Compound & Space group & System & Method & Result \\
\hline
sodium hexafluorostannate (Na$_2$SnF$_6$) & P$\bar{3}$1m & F-site O, 1/36 substitution & HSE06 & lattice constant a 5.500 Å; length of lattice vector c 4.780 Å; ⟨d$_{NN}$⟩ at the dopant site 2.034 Å; per-atom volume change ΔV/V$_0$ 0.436 % \\
Ir-Pt-Al compound Ir$_2$PtAl$_3$ & P4/mmm & - & PBEsol & lattice constant a 2.892 Å; length of lattice vector c 9.856 Å; density ρ 13.30 g cm⁻³; average nearest-neighbor distance 2.604 Å; mean bond length at the Al site for 12-fold coordination 2.713 Å \\